Calculated properties

* substrate-free Hf0.5Zr0.5O2 film with a thickness of 8 cation layers, cut parallel to the (110) plane of the polar Pca21 crystal, polar axis c, Hf and Zr in alternate planes, in-plane lattice relaxed, with areas as cut, bare: r2SCAN+rVV10 (remark: not checked against measurements; the k-mesh can miss a band edge) ionization energy averaged over both surfaces 5.95 eV, EA (average of both surfaces) 1.87 eV, calculated band gap E_g (counting any surface states) 4.08 eV
* t-HfO2 (100) slab in vacuum (P42/nmc, 5 cation layers), indices based on a 3.6 × 3.6 × 5.2 Å unit cell, bare surfaces: one-shot HSE06 on r2SCAN+rVV10 orbitals and geometries (remark: not checked against measurements; the k-mesh can miss a band edge) ionization energy averaged over both surfaces 6.15 eV, EA (average of both surfaces) 1.36 eV, calculated band gap E_g (counting any surface states) 4.79 eV
* substrate-free ZrO2 film with a thickness of 8 cation layers, cut parallel to the (010) plane of the polar Pca21 crystal, polar axis along c, 2 O per surface replaced by 2 F each, per 27 Å² cell: r2SCAN+rVV10 (remark: the same calculation in HSE06 missed its lab check; the k-mesh can miss a band edge) ionization energy from the bulk VBM averaged over both surfaces 7.88 eV